Relaxed structures from a DFT study of amorphous W45Si30C25; melt-quenched

They can include metastable forms, forms that only their symmetry keeps from distorting, and reference structures, such as a clean host or a free molecule. Many lattices were held, and may come from another functional. Learned potentials proposed many of the starting structures, and made any amorphous part.

A cell of the glass (35 C, 42 Si and 63 W atoms), relaxed in PBEsol with its volume free:
140
Lattice="12.1801 0 0 0 12.1801 0 0 0 12.1801" pbc="T T T"
W 11.947 7.507 0.164
C 1.316 5.868 0.306
W 7.629 11.233 0.319
W 8.369 1.777 0.492
Si 2.183 8.888 0.567
W 9.817 9.294 0.624
Si 5.668 0.571 0.658
W 8.221 4.926 0.741
C 6.879 6.608 0.84
W 4.813 10.287 0.76
W 1.902 2.272 1.007
Si 10.67 5.526 0.975
W 0.248 10.359 0.999
Si 2.598 11.762 1.091
C 3.765 3.377 1.167
C 7.857 9.42 1.316
C 12.066 1.544 1.557
W 6.01 3.082 1.608
C 8.873 0.127 1.739
Si 4.393 5.183 1.692
W 5.162 7.79 1.715
Si 11.983 3.48 1.766
W 2.451 6.697 1.775
C 11.484 8.682 1.862
Si 10.242 1.575 2.047
W 8.158 7.482 2.185
Si 10.301 11.188 2.227
Si 8.372 3.184 2.563
C 2.613 0.879 2.709
W 2.71 9.514 2.793
W 6.657 10.073 2.85
Si 1.684 4.422 2.888
Si 9.411 5.302 2.936
C 4.685 9.782 2.889
W 0.701 0.028 2.984
W 7.257 0.534 3.052
W 11.285 6.99 3.123
W 4.469 12.028 3.115
W 3.744 2.715 3.188
C 5.259 4.35 3.185
C 5.553 1.69 3.278
Si 9.86 8.917 3.253
C 6.667 7.938 3.399
Si 0.297 9.613 3.51
Si 1.55 7.454 3.914
W 11.426 4.211 4.161
W 3.771 5.371 4.266
Si 10.423 1.393 4.372
Si 0.53 2.192 4.355
W 6.676 3.353 4.398
C 7.85 11.011 4.353
Si 9.733 10.951 4.534
W 5.054 8.198 4.575
C 0.001 6.172 4.824
C 6.899 5.533 4.912
C 5.662 6.232 4.914
W 7.909 8.797 4.911
W 2.523 0.901 5.011
C 4.142 11.677 5.064
Si 9.055 3.289 5.247
Si 2.738 9.12 5.227
W 8.887 5.895 5.299
W 5.258 1.356 5.437
Si 1.426 5 5.423
Si 0.773 11.209 5.409
W 6.102 10.908 5.514
W 8.19 0.695 5.642
Si 3.147 3.275 5.557
C 11.229 6.959 5.574
W 11.072 9.066 5.614
C 6.094 8.893 6.143
Si 5.341 4.613 6.282
Si 3.452 6.872 6.268
W 1.039 7.416 6.494
Si 10.734 4.378 6.624
W 10.781 11.834 6.61
W 0.692 2.95 6.744
W 6.609 6.908 6.819
W 3.256 11.008 6.779
C 7.587 11.37 6.989
Si 7.25 2.497 7.101
C 2.26 9.127 7.054
C 11.733 1.301 7.276
C 8.601 6.615 7.284
Si 9.248 8.815 7.306
W 9.86 2.124 7.409
W 3.753 2.12 7.635
W 10.673 6.681 7.609
W 1.339 0.457 7.753
W 6.999 9.573 7.829
W 0.604 10.078 7.83
C 10.624 10.099 7.791
W 8.435 4.61 7.896
Si 0.7 5.215 7.869
C 4.252 7.328 7.872
W 5.976 0.112 7.956
C 4.726 4.006 8.086
C 4.767 10.577 8.163
C 3.372 4.193 8.474
W 9.005 11.664 8.475
Si 6.203 5.142 8.794
W 3.394 9.118 8.791
Si 0.703 7.736 8.924
C 2.714 1.17 9.045
W 2.832 6.139 8.981
W 10.941 4.036 9.22
W 5.983 2.689 9.268
W 1.623 3.225 9.317
W 8.394 7.358 9.288
W 5.558 7.373 9.414
W 11.475 1.096 9.527
C 0.621 11.532 9.503
W 8.693 2.288 9.71
W 10.652 9.002 9.658
C 7.057 8.845 9.826
Si 4.396 0.68 9.884
W 5.556 10.322 10.098
Si 7.126 0.374 10.246
Si 10.951 6.368 10.163
Si 8.701 4.991 10.355
Si 8.51 10.049 10.381
C 4.135 6.064 10.549
W 1.147 9.701 10.501
C 12.026 2.694 10.56
W 1.892 0.575 10.825
Si 9.605 0.196 10.971
Si 1.777 7.069 10.998
Si 3.352 10.757 11.005
C 2.49 2.661 11.2
Si 6.898 3.42 11.395
W 3.989 8.127 11.35
C 11.49 9.58 11.468
W 4.534 2.445 11.588
W 0.105 4.415 11.634
Si 10.033 3.362 11.696
W 2.885 4.642 11.744
W 5.633 5.604 11.794
Si 9.205 7.078 11.796
W 6.944 8.449 11.892
Si 11.923 0.478 12.16

A cell of the glass (35 C, 42 Si and 63 W atoms), relaxed in PBEsol with its volume free:
140
Lattice="12.1542 0 0 0 12.1542 0 0 0 12.1542" pbc="T T T"
W 2.579 4.277 0.155
W 8.423 10.955 0.162
W 9.119 5.687 0.385
W 1.04 12.022 0.49
Si 6.41 0.455 0.555
W 11.974 5.37 0.555
W 6.938 4.116 0.785
W 8.574 1.657 0.893
W 11.478 8.375 0.937
C 9.639 9.386 0.862
C 0.336 10.142 0.927
C 2.861 2.283 1.065
W 2.101 6.801 1.149
Si 4.686 2.934 1.188
Si 6.598 6.631 1.246
Si 10.509 11.857 1.219
W 4.012 0.505 1.346
W 2.342 9.56 1.343
W 0.848 2.719 1.407
C 4.268 10.481 1.464
Si 8.684 7.808 1.585
C 5.102 9.307 1.62
C 10.413 4.845 1.791
W 4.589 5.342 1.934
C 0.296 6.971 2.131
C 7.368 2.697 2.232
C 2.027 11.605 2.346
Si 7.176 11.083 2.439
Si 3.925 7.836 2.472
Si 10.46 1.785 2.619
Si 1.894 4.712 2.579
W 8.825 4.172 2.833
W 10.592 6.615 2.926
W 9.383 9.878 2.853
W 0.115 10.903 2.92
W 6.569 8.584 3.005
C 2.988 0.121 3.179
W 2.972 2.372 3.32
W 11.555 3.943 3.297
C 0.765 2.046 3.468
W 4.822 10.955 3.517
C 12.111 0.791 3.605
Si 5.47 1.166 3.602
W 6.095 3.66 3.63
C 8.563 11.717 3.633
W 8.21 1.627 3.858
Si 8.137 6.783 3.911
W 1.294 6.677 4.024
Si 2.533 9.251 3.961
C 4.969 5.316 4.16
C 9.816 3.064 4.309
C 7.727 4.968 4.294
C 10.781 10.171 4.346
C 8.122 9.13 4.441
W 10.407 0.005 4.594
Si 3.094 4.787 4.644
C 5.329 9.114 4.62
C 11.598 7.269 4.704
W 4.334 7.163 4.832
W 0.265 9.191 5.065
W 9.867 8.2 5.248
W 3.399 0.581 5.252
Si 8.136 10.831 5.255
Si 4.749 2.726 5.437
Si 0.271 4.841 5.412
W 9.764 5.062 5.366
W 0.65 1.66 5.58
W 6.594 5.553 5.799
W 6.826 8.139 5.806
Si 1.401 11.397 5.776
W 6.23 0.189 5.992
C 8.064 1.237 5.971
Si 2.324 7.967 6.132
W 4.184 9.963 6.091
Si 9.515 2.506 6.17
C 10.779 1.134 6.326
Si 6.959 2.866 6.301
C 0.632 3.454 6.577
W 2.776 3.247 6.714
W 0.029 6.912 6.738
Si 4.165 5.352 7.029
Si 10.64 9.924 7.019
C 4.214 12.025 6.987
Si 9.708 6.771 7.285
Si 4.729 7.735 7.328
Si 6.664 10.208 7.269
W 9.126 12.01 7.333
Si 11.13 4.635 7.558
W 1.051 9.775 7.595
W 8.516 4.362 7.711
W 11.928 0.121 7.81
Si 1.609 5.178 7.761
W 5.085 1.852 7.855
W 2.537 0.808 7.973
W 8.572 8.851 8.071
Si 7.173 6.705 8.16
Si 5.952 4.444 8.278
Si 6.887 0.251 8.586
W 0.681 2.925 8.645
Si 1.511 7.547 8.627
W 4.763 11.11 8.72
Si 10.246 2.77 8.809
C 10.169 0.864 8.871
Si 7.357 2.56 8.931
W 11.185 8.336 9.054
C 12.045 10.461 9.203
C 0.883 0.945 9.344
W 3.464 8.95 9.272
W 3.643 3.4 9.544
W 4.951 6.48 9.528
Si 6.363 8.943 9.509
W 12.151 5.72 9.68
W 9.354 6.188 9.652
Si 9.228 10.481 9.763
Si 2.662 5.637 9.975
W 1.783 11.218 9.989
W 8.599 0.667 10.336
Si 4.292 0.92 10.269
Si 11.353 0.704 10.467
W 8.751 3.639 10.715
Si 6.45 11.151 10.743
C 4.857 8.386 10.787
W 2.002 1.847 10.892
Si 7.165 6.554 10.904
C 10.542 5.127 11.021
W 6.207 2.353 11.095
W 11.487 3.184 11.113
W 1.104 7.958 11.08
C 11.202 8.16 11.07
C 2.403 9.459 11.135
W 11.377 10.423 11.145
W 9.141 8.425 11.203
Si 5.013 4.642 11.337
C 9.791 2.042 11.446
C 1.46 5.875 11.391
W 4.039 10.533 11.507
C 2.934 0.124 11.586
C 0.175 1.567 12.018
Si 4.305 6.989 12.013
W 6.397 8.897 12.103
